First-principles data

| Formula | Symmetry | Functional | max. principal RI (λ = 532 nm) |
|---|---|---|---|
| ZnLa$_2$O$_4$ | Cmce, No. 64 | r²SCAN with the gap of HSE06, with independent particles | 2.16 |